Task: estimate the HSE06 result for Ge on Al's site next to N on O's site in alpha-Al2O3 (space group R-3c) (charge +1, spin 1/2, about C1 symmetry, nucleus: O with 4 Al at 1.86 to 2.05 Å, 2.7 Å from the atom with the most spin, mean of 2 alike).
Answer: local p-channel spin population (PAW-sphere projection) 0.035 electrons

Q: What does r2SCAN give for the recoil ejection of H from the surface of Si(100)-(2×1), with one H on each dimer atom, then modified (added HF: 3.4 per nm²) (kick along the outward normal to the H atom, which has 1 H-Si bond to the surface and lies 1.92 Å below the highest atom, 1.18 nm² cell at 0 K)?
A: The d(H–Si) for the bond to the surface before the kick is 1.49 angstrom and the Bader charge on the kicked H atom before the kick is -0.60 e.

Q: What does HSE06 give for an In antisite on the P site in cubic InP (space group F$\bar{4}$3m) (charge -1, spin 1/2, about Cs symmetry, nucleus: In with 3 P at 2.54 to 2.56 Å and 1 In at 2.79 Å, 2.79 Å from the atom with the most spin) (remark: the isotropic part lacks core polarization)?
A: The ¹¹⁵In hyperfine A-tensor eigenvalue with the smallest absolute value is 885 MHz, the intermediate-magnitude principal value of the ¹¹⁵In hyperfine tensor is 888 MHz and the largest-magnitude principal value of the ¹¹⁵In hyperfine tensor is 1218 MHz.

Task: estimate the r2SCAN result for a Ta atom (bonded to 5 O at 1.83 to 2.14 Å; 2.4 Å from the defect's centre; 3.3 Å into the amorphous Ta2O5 from the electrode's outer plane) at an O vacancy (1.9 Å into the amorphous Ta2O5 from the electrode's outer plane) in a stack of sandwich of non-crystalline Ta$_{2}$O$_{5}$ between TiN(001) slabs (oxygen content raised by 5.2 atoms per nm²) (remark: one small model of the interface; a lower structure may be missing).
Answer: Bader charge on Ta in the ground state 2.95 e and on-site electron population difference, core-hole state minus ground state, in bands within ~1 eV of E$_{F}$ 0.32

Task: estimate the HISS + transition-state theory with r²SCAN prefactors result for O-vacancy defect in a-In-Ga-Zn-O of metal composition In:Ga:Zn = 2:1:2 (atomic) (161-atom model no. 7) (remark: a learned potential made the glass; not checked against measurements).
Answer: log10 of the defect diffusion coefficient in cm²/s at 100 °C, with the Fermi level at the CBM and trapping at charge 0 -25.0, log10 of the defect diffusion coefficient in cm²/s at 200 °C, with the Fermi level at the CBM and trapping at charge 0 -19.6 and log10 of the defect diffusion coefficient in cm²/s at 300 °C, with the Fermi level at the CBM and trapping at charge 0 -16.2

Task: estimate the HSE06 result for the complex formed by substitutional Y on the Hf site and a H interstitial in ferroelectric orthorhombic HfO$_{2}$ (charge -1, spin 1/2, about C1 symmetry, nucleus: Hf with 7 O at 2.01 to 2.27 Å and 1 H at 2.18 Å, 2.18 Å from the atom with the most spin) (remark: this charge is never the stable one; the electron may be partly the host's own; the isotropic part lacks core polarization).
Answer: hafnium-177 hyperfine interaction tensor eigenvalue closest to zero 13.6 MHz, ¹⁷⁷Hf A-tensor eigenvalue of intermediate magnitude 14.2 MHz and largest-magnitude principal value of the ¹⁷⁷Hf hyperfine tensor 37.8 MHz

Task: estimate the RPBE on rescaled PBEsol geometries result for a foreign Cu atom on the (111) crystal face of Co (space group Fm$\bar{3}$m) (unreconstructed stepped (332) surface with 11.3 Å wide terraces separated by close-packed, {111}-microfaceted B steps, one Cu every 7.3 Å along the step direction) (remark: the same calculation in r2SCAN+rVV10 missed its lab check).
Answer: E$_{terrace}$ − E$_{step}$ (total energies at the most stable site of each kind, positive if the step is preferred) 0.25 eV, change in step energy per unit length on moving Cu from the terrace to the step -33 meV/Å, base-10 logarithm of the occupation of the most favourable step site relative to the most favourable terrace site (dilute Boltzmann approximation, 25 °C) 4.3, base-10 logarithm of the occupation of the most favourable step site relative to the most favourable terrace site (dilute Boltzmann approximation, 200 °C) 2.7 and base-10 logarithm of the occupation of the most favourable step site relative to the most favourable terrace site (dilute Boltzmann approximation, 400 °C) 1.9

Q: What does PBEsol give for diffusion of Mn along the fcc Ir Σ5 (210)[001] symmetric tilt GB (remark: the same calculation in r2SCAN missed its lab check)?
A: The segregation energy, E$_{seg}$, with respect to the most stable bulk site in Ir (negative for attraction) is -0.06 eV.

Task: estimate the r²SCAN+rVV10 on rev-vdW-DF2 geometries result for an ordered monolayer of the carboxylic acid C5H10O2 (R-COOH → RCOO* + H*, R = butyl, H* on a surface anion) on bare monoclinic ZrO2(001) (3.73 molecules per nm², 1 per cell) (remark: not checked against measurements; the surface may rebuild to a lower form; includes a rearrangement of the surface).
Answer: monolayer formation energy per molecule from the uncoated substrate and the vapor (negative values favorable) -2.76 eV

Task: estimate the ωB97X-D3(BJ) result for the gas-phase ligand exchange Ru(CH3)Cp(CO)2 + AlCl3 → RuCpCl(CO)2 + Al(CH3)Cl2.
Answer: ΔS$_{rxn}$ at 298 K and 1 bar 22.6 J/(mol K) and zero-point vibrational energy contribution to the heat of reaction -4.0 kJ mol⁻¹

Q: What does PBEsol give for hafnium replacing tantalum at the pure screw (1/2)⟨111⟩ dislocation in Ta (space group Im$\bar{3}$m) (1/2⟨111⟩ dislocation, line along ⟨111⟩, one defect every 8.5 Å along the dislocation)?
A: The distance between Hf and its closest neighboring atom at the core is 2.82 angstrom, the Löwdin charge on Hf at the dislocation core is -0.08 e, the distance of the lowest-energy site from the dislocation core centre is 1.4 angstrom and the ΔV/V (Voronoi) of its most favorable site in the clean core is 2.5 %.

Task: estimate the HSE06 ΔSCF on r²SCAN+rVV10 geometries result for a surface Y atom (bonded to 5 O, and to Cl of the adsorbate; 1.5 Å below the adsorbate-free surface's top heavy atom; one of 3 alike) beside reacted SiMe3Cl (split into C3H9Si (on O) and Cl (on Y)) on hydroxylated (111) surface of bixbyite-type Y$_{2}$O$_{3}$ with a bridging OH coverage of 3.1 nm⁻² (at a coverage of 0.52/nm²) (remark: its lab check passed, but had no case like this; its calibration, in a metal, may not carry over; other products may be lower; less sure for a transition metal in a compound).
Answer: BE(Y 3d5/2) relative to E$_{vac}$ of the surface prior to adsorption (single-line experimental calibration) 160.51 eV

Task: estimate the r2SCAN result for the 11 non-hydroxyl O atoms (those within 4 Å of the defect) at interstitial H (charge -1; as a hydroxyl; nearest metals Ga at 2.5 Å, Zn at 2.5 Å, Ga at 2.6 Å, Ga at 2.7 Å and Ga at 2.9 Å) in a-Ga-Zn-O (cation ratio Ga:Zn = 5:1) (remark: not checked against measurements; a learned potential made the glass; metals trap two of the electrons; without the cell's charged background, about 0.2 eV higher per unit of positive charge).
Answer: mean O 1s binding energy shift in the initial-state approximation, relative to the same atoms without the defect -0.11 eV

Task: estimate the HSE06-D3(BJ)//r²SCAN+rVV10 with a ωB97M-V cluster correction result for the reaction O-H* + O-SnMe(NMe2)2* → (O)2SnMe(NMe2)* + HNMe2 (later ligand exchange; following O-H* + SnMe(NMe2)3 → O-SnMe(NMe2)2* + HNMe2; the grafted Sn is bonded to one O of the surface) on amorphous SiO$_{2}$ with 4.1 × 10¹⁴ OH groups/cm² (cell area 1.45 nm²) (remark: not checked against measurements; one patch of a glass that a learned potential made).
Answer: energy of the separated products relative to the initial state 0.58 eV, reaction energy to the bound products, pre-desorption -0.43 eV and E$_{des}$ of the gas-phase product 1.01 eV

Q: What does transition-state theory on RPBE//r²SCAN+rVV10 give for the etch step *RuO2F + *F → RuO2F2(g) (the Ru is an adatom, and takes F from the terrace) on Ru(10$\bar{1}$0) whose terrace holds 1.1 F atoms per nm² (0.92 nm² supercell) (remark: not checked against measurements; a higher saddle may lie on the way; its electronic state is in doubt; r2SCAN+rVV10's magnetism here may be an artefact; the initial surface has a lower form; the products lie above the transition state)?
A: The log10(k [s⁻¹]) of the activated step at 25 °C is -13.0, the log10(k [s⁻¹]) of the activated step at 250 °C is -2.0 and the log10(k [s⁻¹]) of the activated step at 600 °C is 3.8.

Task: estimate the LAK on r²SCAN geometries result for an In atom (with a share of the trapped electrons; neighbours O at 2.08, 2.13, 2.27 and 2.44 Å; nearest metal In at 2.90 Å; 1.73 Å from the defect) at an O vacancy (charge 0; the missing O was bonded to 3 In; nearest metals In at 1.7 Å, In at 2.1 Å, In at 2.5 Å, In at 3.1 Å and In at 3.1 Å) in amorphous oxide with a metal composition of In:Ga:Zn = 4:1:1 (remark: such values missed their lab check, which had only other elements; a learned potential made the glass; it may ionize in a larger cell).
Answer: C_Q (e²qQ/h) of ¹¹⁵In 223 MHz and EFG asymmetry parameter η 0.24